Computed values

When Al5 As1 Ga1 N5 (P1) (+2.4% biaxial strain in the (001) plane) is calculated with DFT-PBEsol, the calculated smallest direct gap is 0.723 eV.
When ordered K0.2Na0.8Br (Immm) is calculated with DFT-PBEsol, the calculated smallest direct gap is 4.015 eV.
We ran RS-DDH on C22H25Br2NO2S2Si (P-1) and found that its calculated smallest direct gap is 3.427 eV.
When vacancy-ordered double perovskite Cs2TeCl6 (Fm-3m) is calculated with MS-PBEl, the calculated smallest direct gap is 3.151 eV.
We ran M08-SO on ordered Mg0.5Cd0.25Zn0.25Te (I-42m) (-1% biaxial strain in the (001) plane) and found that its calculated smallest direct gap is 3.659 eV.
When PbO2 (Pnma) (+1.5% biaxial strain in the (010) plane) is calculated with hybrid DFT (HSE06) (remark: doubtful), the calculated smallest direct gap is 0.663 eV.
When H16 O4 P2 Sn6 (P-1) (+0.75% biaxial strain in the (100) plane) is calculated with HSE06+D3, the calculated smallest direct gap is 3.672 eV, the hole mass (harmonic mean over directions) is 1.368 m_e, the energy relative to the unstrained cell is 0.022 meV/atom and the mean in-plane stress, positive in tension is 0.176 GPa.
We ran DFT (r2SCAN) on sodium indium tin telluride (NaInSnTe4) (I-4) and found that its calculated smallest direct gap is 1.814 eV.
We ran PBEsol+D3(BJ) on B2 Ga1 P3 (Imm2) and found that its calculated smallest direct gap is 0.657 eV.
We ran hybrid DFT (HSE06) on ordered CdSe0.125S0.375Te0.5 (C2) (on the lattice of Hg8SeS3Te4) and found that its calculated smallest direct gap is 1.491 eV.
We ran r2SCAN+rVV10 on TiSOCl6 (P-1) (at 3 GPa) and found that its calculated smallest direct gap is 2.582 eV.
We ran DD-r2SCANH on silver zirconium fluoride (Ag7Zr6F31) (R-3) (+1% uniaxial strain along [11-20]) and found that its calculated smallest direct gap is 6.779 eV.
We ran hybrid DFT (HSE06) on Rb2Si2Se5 (C2/c) (-3.6% biaxial strain in the (001) plane, other dimensions held) and found that its calculated smallest direct gap is 3.590 eV.
We ran hybrid DFT (HSE06) on ordered Hg0.4Mg0.6S0.2Se0.8 (R3m) (+2.4% uniaxial strain along [0001], other dimensions held) and found that its calculated smallest direct gap is 0.990 eV, its energy relative to the unstrained cell is 3.991 meV/atom and its uniaxial stress, positive in tension is 1.982 GPa.
When strontium cadmium antimonide (Sr2CdSb2) (Cmc21) is calculated with hybrid DFT (HSE06), the calculated smallest direct gap is 1.282 eV.
When Mg3Ga3Si2SbO14 (P321) is calculated with M06-2X, the calculated smallest direct gap is 8.445 eV.